Simulation summary

crystal, symmetry, system, theory, result
Au6GaZn8, R-3, -, GAM, density of states within about 0.4 eV of the Fermi level 0.273 states/eV per atom
La2Zn2CdGa2, C2/m, -, optB86b-vdW, density of states within about 0.4 eV of the Fermi level 0.601 states/eV per atom
PtNi2CuAl4, Pmmm, "Mn substituting for Ni (site 2 of 2), 1 in 8", DFT-HSE06, density of states within about 0.4 eV of the Fermi level 0.236 states/eV per atom
Pt5Al3, Pbam, "As substituting for Al (next to 2 Al and 10 Pt), 1 in 12", DFT-HSE06, density of states within about 0.4 eV of the Fermi level 0.264 states/eV per atom
BaIr, P63/mmc, "neutral Ir vacancy (site 1 of 2), 32-atom cell", r2SCAN+SOC, density of states within about 0.4 eV of the Fermi level 1.086 states/eV per atom
Al3Pd5, Pbam, "Cd(Pd) (next to 6 Al and 7 Pd), 10% Cd doping", DFT-PBEsol, density of states within about 0.4 eV of the Fermi level 0.351 states/eV per atom
Sc4P3S, Cmmm, -, DFT-HSE06, density of states within about 0.4 eV of the Fermi level 0.196 states/eV per atom; shear modulus (Hill average) 75.41 GPa; Young's modulus (Hill average) 182.9 GPa; highest zone-centre vibration of the computed cell 355.3 cm⁻¹; Poisson's ratio (Hill average) 0.212; longitudinal speed of sound in a polycrystal 7.740 km/s
hafnium digermanide (HfGe2), C2/c, -, optB86b-vdW, density of states within about 0.4 eV of the Fermi level 0.291 states/eV per atom
IrNb, P4/mmm, "Sb(Nb), sublattice concentration 1/16", DFT-r2SCAN, density of states within about 0.4 eV of the Fermi level 0.734 states/eV per atom
As2BaLaPd2, P-3m1, "neutral V(Ba), 24-atom host supercell", BEEF-vdW, density of states within about 0.4 eV of the Fermi level 0.644 states/eV per atom
C2N3V2W3, P3m1, "S(N) (next to 6 W), sublattice concentration 1/12", DFT-r2SCAN, density of states within about 0.4 eV of the Fermi level 0.274 states/eV per atom
rock-salt yttrium monoselenide, -, -, DFT-PBEsol, density of states within about 0.4 eV of the Fermi level 0.494 states/eV per atom